{"formula": "adatom of H on free-standing monolayer WS2 (2H) under 2% biaxial compression", "xc": "r2SCAN+rVV10", "remark": "not checked against measurements", "binding energy of the free neutral atom to the sheet (positive if bound) [eV]": 0.43}
{"formula": "H2NSO3⁻ anion in water", "case": "singlet; ligand, in any protonation state: sulfamate", "xc": "ωB97M-V/SMD//B3LYP-D4 with no outer waters", "HOMO energy [eV]": -9.889, "LUMO energy (may be a diffuse state) [eV]": 1.047, "continuum solvation energy [kJ/mol]": -295.9, "dipole moment (about the center of mass) [D]": 5.49}
{"formula": "N–Ni pair (neutral atoms, isolated)", "case": "lowest electronic state found, head-on collision, by centre-of-mass energy", "xc": "scalar-relativistic r2SCAN", "remark": "not checked against measurements", "distance of closest approach (at 1000 eV) [Å]": 0.3646, "distance of closest approach (at 3000 eV) [Å]": 0.2261}
{"formula": "amorphous 1:3:2 indium-gallium-zinc oxide", "case": "O atom (neighbours Ga at 1.82 Å (which has 4 O), Zn at 1.87 Å (4 O), Ga at 1.88 Å (3 O); 3.06 Å from the defect) at an O vacancy (charge 0; the missing O was bonded to 3 Ga; nearest metals Ga at 1.4 Å, Ga at 1.7 Å, Ga at 1.9 Å, Zn at 3.5 Å and Zn at 3.5 Å), 1 eV broadening, energy scale calibrated to ZnO's measured peak", "xc": "r2SCAN with a full core hole", "remark": "such values missed their lab check; a learned potential made the glass", "onset of the O K-edge absorption (where the cross-section reaches 0.25 Mb) [eV]": 532.61, "centroid of the O K-edge absorption (over 528 to 548 eV) [eV]": 538.89, "peak energy of the O K-edge absorption (1st of 3 peaks) [eV]": 535.1, "peak energy of the O K-edge absorption (2nd of 3 peaks) [eV]": 537.3, "peak energy of the O K-edge absorption (3rd of 3 peaks) [eV]": 541.6}
{"formula": "reaction AlH(CH3)2Cl* + Ir(CO)3* → Al(CH3)2Cl* + IrH(CO)3* on the Al/Ir-terminated IrAl(110) surface", "xc": "harmonic transition-state theory on rev-vdW-DF2", "remark": "this method missed its lab check on barriers; a bond is so stretched that an adsorbate may be little more than its pieces", "log10 of the forward rate constant in s⁻¹ (200 °C, per site at unit coverages)": 2.1, "log10 of the forward rate constant in s⁻¹ (300 °C, per site at unit coverages)": 4.0, "log10 of the forward rate constant in s⁻¹ (400 °C, per site at unit coverages)": 5.3}
{"formula": "Nb_Ti substitutional defect at the 180° DW on (100) in tetragonal PbTiO3", "case": "with a and b clamped to SrTiO3, charge +1, defect at (0.5, 0.5, 0.5) of the non-polar parent's cell, one defect per 65 Å² of wall, wall moving held flat", "xc": "HSE06 on r2SCAN+rVV10 geometries", "remark": "not checked against measurements; uncorrected for its images' field, which can attract the wall; may not be converged with the cell's length", "barrier for the wall to step through the defect (easier direction) [eV]": 0.404, "barrier for the wall to step through the defect (harder direction) [eV]": 0.405, "highest overall climb for the wall to pass the defect (easier direction) [eV]": 0.435, "highest overall climb for the wall to pass the defect (harder direction) [eV]": 0.436}
{"formula": "bare Ru(0001)", "case": "tricarbonyl(cycloheptatriene)molybdenum adsorbed, 1.01 nm² cell", "xc": "optB88-vdW//r2SCAN+rVV10", "remark": "not checked against measurements; the adsorbed molecule has a nearly broken bond", "molecular adsorption energy (negative if bound) [eV]": -4.13}
{"formula": "BC* on Si-terminated t-WSi2(112)", "xc": "rev-vdW-DF2", "shortest bond from adsorbate B to surface Si [Å]": 1.92, "shortest bond from adsorbate B to surface W [Å]": 2.29, "shortest bond from adsorbate C to surface Si [Å]": 1.88, "shortest bond from adsorbate C to surface W [Å]": 2.30, "B-C bond length within the adsorbate [Å]": 1.48}
{"formula": "cadmium selenide", "sg": "F-43m", "case": "1/6[11-2](111) slip, in the glide set", "xc": "r2SCAN meta-GGA", "remark": "not checked against measurements", "unstable stacking fault energy (relaxed only along the normal) [mJ/m²]": 576, "fraction of the slip at the energy's maximum (relaxed only along the normal)": 0.5, "greatest restoring stress (relaxed only along the normal) [GPa]": 7.64, "fault energy after the whole slip (relaxed only along the normal) [mJ/m²]": 1.6}
{"formula": "amorphous Ga-Zn oxide (Ga:Zn = 1:5)", "case": "O atom (bonded to 1 Ga and 3 Zn; 3.68 Å from the defect) at interstitial H (charge +1; as a hydroxyl; nearest metals Zn at 2.4 Å, Zn at 2.4 Å, Zn at 2.6 Å, Zn at 2.8 Å and Zn at 2.8 Å)", "xc": "r2SCAN meta-GGA", "remark": "not checked against measurements; a learned potential made the glass; includes a lasting rearrangement of the glass; without the cell's charged background, about 0.2 eV higher per unit of positive charge; with the core hole its sign may differ", "initial-state O 1s binding-energy shift (relative to its element's mean in the defect-free film) [eV]": 0.09, "initial-state O 1s binding-energy shift (relative to the same atom without the defect) [eV]": 0.04}
{"formula": "TiN(111) surface with 1 ML of F at the lattice positions of the next N layer", "case": "aniline adsorbed, 0.93 nm² cell, gas at 10 Pa", "xc": "transition-state theory on r2SCAN+rVV10", "remark": "not checked against measurements", "log10 of the equilibrium fractional coverage by the intact molecule, ignoring reactions (250 °C)": -7.8}
{"formula": "zinc-blende ZnSe", "sg": "F-43m", "case": "Zr on Zn's site, in the growth that favours it most, with chemical potentials relative to the elements of -1.49 eV for Zr and -0.04 eV for Zn", "xc": "r2SCAN with HSE06 band edges", "remark": "not checked against measurements", "formation energy with Fermi level at valence band top (charge +2) [eV]": -0.99, "formation energy with Fermi level at valence band top (charge +1) [eV]": 0.36, "formation energy with Fermi level at valence band top (charge 0) [eV]": 2.52, "formation energy with Fermi level in mid gap [eV]": 1.43}